Simulation summary

According to PBE+D4, orthorhombic tridymite (silica) (C2221, no. 20) (+4.5% strain along the [010] axis, no transverse cell relaxation) has a hole mass (harmonic mean over directions) of 3.131 m_e.

At the PET-OMat-S (machine-learned potential) level, CaCNBi (R3m) shows a volume of 24.1 Å³ per atom.

At the PET-OMat-S (machine-learned potential) level, La2MnAlO6 (P4/mmm, no. 123) shows a volume of 11.6 Å³ per atom.

At the MACE-MPA-0 (machine-learned potential) level, SrHfO3 (strontium hafnate) (Cmcm, no. 63) (+1% [100] uniaxial strain) shows an energy relative to the unstrained cell of 1.080 meV/atom and a uniaxial stress, positive in tension of 2.461 GPa.

According to r2SCAN+rVV10, Fe2PCl (P4mm, no. 99) has a net moment of 1.30 μB per atom.

At the AM05+SOC level, zincblende SnGe (remark: doubtful: it includes the strain energy of another functional's geometry) shows an energy of formation of 0.03 eV per atom.

At the DFT (PBEsol) level, TaNb2P3 (I4/mmm, no. 139) shows an energy of formation of -0.62 eV per atom.

At the DFT (PBEsol) level, YInGaP3 (C2/m) shows a density of 5.090 g/cm³, a mean distance to the nearest neighbour of 2.635 Å, a lattice constant a of 16.66 Å, a lattice constant b of 3.891 Å, a lattice constant c of 7.589 Å and a β of the conventional cell of 103.7 °.

According to DFT (PBEsol), In3P2Sb (I-4m2, no. 119) has a volume of 28.3 Å³ per atom.

According to optB88-vdW, ScGaP2 (R-3m) has a volume of 18.3 Å³ per atom.

According to DFT (LDA), GeSe2 (germanium diselenide) (P-3m1, no. 164) has a volume of 21.5 Å³ per atom.

According to DFT (LDA), Mg7MnAs4 (P-42m) (at 3 GPa) (remark: doubtful) has a net moment of 0.23 μB per atom.